clean C54-TiSi₂(001), surface Ti atom (bonded to 8 Si, and to N of the adsorbate; 0.2 Å above the adsorbate-free surface's top heavy atom) beside intact adsorbed Zr(NMe2)4, 0.64 nm⁻² coverage
functional: PBEsol ΔSCF on r2SCAN+rVV10 geometries
remark: its lab check passed, but had no case like this; the thin slab distorts; the surface is metastable, as it has a lower form; a bond of the surface opens
Ti 2p3/2 chemical shift referenced to the substrate's own Ti 2p3/2 line: 0.64 eV

OH-terminated anatase TiO₂(001) (4.7 terminal OH nm⁻²), surface Ti atom (bonded to 6 O; 1.5 Å below the adsorbate-free surface's top heavy atom) beside the adsorbed product of the step O-Ti(OMe)3* + H2O → O-Ti(OH)(OMe)2* + MeOH (earlier: Ti(OMe)4 monomer binds at O-H and loses OMe as MeOH), 0.78 nm⁻² coverage
functional: r2SCAN ΔSCF on r2SCAN+rVV10 geometries
remark: its lab check passed, but had no case like this; the real surface's full reconstruction is left out; the product may have lower forms; less sure for a transition metal in a compound
Ti 2p3/2 chemical shift referenced to the substrate's own Ti 2p3/2 line: 0.02 eV
ΔBE_initial(Ti 2p3/2) vs. substrate peak: -0.16 eV
Ti 2p3/2 final-state shift vs. the substrate line: 0.18 eV

bare TiN (100) substrate, surface Ti atom (bonded to 5 N, and to Cl of the adsorbate; level with the adsorbate-free surface's top heavy atom; one of 4 alike) beside intact adsorbed GeCl4, 0.86 nm⁻² coverage
functional: RPBE ΔSCF on r2SCAN+rVV10 geometries
remark: its lab check passed, but had no case like this; partly dissociated, with a bond stretched by over 18%
Ti 2p3/2 chemical shift referenced to the substrate's own Ti 2p3/2 line: 0.23 eV